Computed values

At the r2SCAN0 level, As3H4MnNS6 (R3) shows a largest atomic spin magnetic moment of 4.601 μ_B.
According to HSE06, Cr3Hf2N6Nb (P3m1) has a largest atomic spin magnetic moment of 2.693 μ_B.